Task: estimate the PBEsol result for Ti randomly substituted for Si in titanium monosilicide (space group Pnma) (defect concentration 12% on the Si sublattice, 6.2 per 100 sites overall, FM starting configuration) (remark: relaxed without spin).
Answer: shortest distance from Si to the nearest Si 2.34 Å, shortest distance from Si to the nearest Ti 2.40 Å and shortest distance from Ti to the nearest Ti 2.43 Å

Task: estimate the PBEsol result for randomly placed Si atoms on Al sites in RhAl (space group Pm-3m) (2.8 per 100 lattice sites, or 6% of the Al sites).
Answer: shortest distance from Si to the nearest Si 3.04 Å, shortest distance from Si to the nearest Al 2.96 Å, shortest distance from Si to the nearest Rh 2.49 Å, shortest distance from Al to the nearest Al 2.92 Å, shortest distance from Al to the nearest Rh 2.54 Å and shortest distance from Rh to the nearest Rh 2.85 Å